[PBE+D3(BJ)] S2 Sn1 Te2 Ti1 [P3m1, no. 156], neutral vacancy on the Ti sublattice (V_Ti), 24-atom supercell: density of states within about 0.4 eV of the Fermi energy = 0.471 states/eV per atom